Computed values

When La2Te2S (R-3m) (-3% biaxial strain in the (0001) plane) is calculated with HSE06+D3, the strain normal to the (0001) plane is 2.042 %. When PdPt2Si4 (R-3m) (-2.4% (0001) biaxial strain) is calculated with r2SCAN meta-GGA, the strain normal to the (0001) plane is 1.635 %. When Be2Mg3Se2Te3 (R3m) (+1% biaxial strain in the (0001) plane) is calculated with HSE06 hybrid DFT, the strain normal to the (0001) plane is -0.623 %. When GeAs2Te4 (R-3m) (+1% (0001) biaxial strain) is calculated with r²SCAN+rVV10, the strain normal to the (0001) plane is -1.141 %. When Ga2InPAs2 (P3m1) (+3% (0001) biaxial strain) is calculated with HSE06 hybrid DFT, the strain normal to the (0001) plane is -1.211 %. When NaFeAlH6 (P312) (+0.75% (0001) biaxial strain) is calculated with HSE06 hybrid DFT, the strain normal to the (0001) plane is -0.456 %. When InAl2 (P-3m1) (-1% biaxial strain in the (0001) plane) is calculated with r2SCAN meta-GGA, the strain normal to the (0001) plane is 0.700 %. We ran DFT (PBEsol) on FeCo4Ga3 (R-3m) (-3% (0001) biaxial strain) and found that its strain normal to the (0001) plane is 2.482 %. We ran r²SCAN+rVV10 on Pb2CaB6O12 (R-3) (-0.75% (0001) biaxial strain) and found that its strain normal to the (0001) plane is 0.505 %. We ran HSE06 hybrid DFT on HfV3O6 (R-3) (-1.6% biaxial strain in the (0001) plane) and found that its strain normal to the (0001) plane is 1.239 %. We ran r2SCAN meta-GGA on Mo2In2C (P6_3/mmc) (-1% (0001) biaxial strain) and found that its strain normal to the (0001) plane is 0.591 %. We ran r2SCAN meta-GGA on BaLa2Ir (R-3m) (-0.5% (0001) biaxial strain) and found that its strain normal to the (0001) plane is 0.318 %.